First-principles data

Task: estimate the PET-MAD-S 1.6 (machine-learned potential) result for Ag2HPS4 [P1].
Answer: ΔH$_f$ -0.26 eV atom⁻¹

Q: What does PET-MAD-S 1.6 (machine-learned potential) give for ordered AlAs$_{0.5}$Sb$_{0.5}$ [I$\bar{4}$2d, No. 122]?
A: The ΔH$_f$ is -0.41 eV atom⁻¹.

Task: estimate the LDA result for Ga$_2$AlN$_2$Sb [Cm, No. 8].
Answer: ΔH$_f$ -0.60 eV atom⁻¹

Q: What does WC give for Rb$_3$TaTeSePo$_2$ [Cm, No. 8]?
A: The ΔH$_f$ is -0.77 eV atom⁻¹.

Q: What does SCAN give for SrRhGa$_3$ [I4mm, No. 107]?
A: The ΔH$_f$ is -0.65 eV atom⁻¹.

Q: What does LDA give for Rb2ScGaBr6 [R-3]?
A: The ΔH$_f$ is -1.80 eV atom⁻¹.

Q: What does LDA give for MnGa$_4$ [Im$\bar{3}$m, No. 229] (remark: doubtful: it includes the strain energy of another functional's geometry)?
A: The ΔH$_f$ is -0.19 eV atom⁻¹.

Task: estimate the rVV10 result for MnPtSe$_4$ [P$\bar{1}$, No. 2].
Answer: ΔH$_f$ -0.37 eV atom⁻¹

Q: What does N12 give for MnMg$_3$Se$_4$ [P$\bar{4}$2m, No. 111] (remark: doubtful: it includes the strain energy of another functional's geometry)?
A: The ΔH$_f$ is -0.79 eV atom⁻¹.

Q: What does r2SCAN+D4 give for ordered Mg$_{0.25}$Cd$_{0.5}$Zn$_{0.25}$Se [Amm2, No. 38] (remark: doubtful: it includes the strain energy of another functional's geometry)?
A: The ΔH$_f$ is -0.93 eV atom⁻¹.

Task: estimate the MS0 result for YScN$_2$ [Cmmm, No. 65] (remark: doubtful: it includes the strain energy of another functional's geometry).
Answer: ΔH$_f$ -1.90 eV atom⁻¹

Q: What does SevenNet-l3i5+D3(BJ) (machine-learned potential) give for AgSnI3 [P1] (remark: doubtful)?
A: The ΔH$_f$ is -0.61 eV atom⁻¹.

Task: estimate the optB88-vdW result for AuCu$_2$Ag [Pmmm, No. 47] (remark: doubtful: it includes the strain energy of another functional's geometry).
Answer: ΔH$_f$ 0.01 eV atom⁻¹

Q: What does optB88-vdW give for Pd$_2$AgS$_3$ [P$\bar{3}$m1, No. 164]?
A: The ΔH$_f$ is -0.36 eV atom⁻¹.

Task: estimate the PBEsol result for Fe$_4$As$_3$PTe$_4$ [P1, No. 1].
Answer: ΔH$_f$ -0.37 eV atom⁻¹

Q: What does PBEsol+SOC give for CuAg [P$\bar{3}$m1, No. 164] (remark: doubtful: it includes the strain energy of another functional's geometry)?
A: The ΔH$_f$ is 0.11 eV atom⁻¹.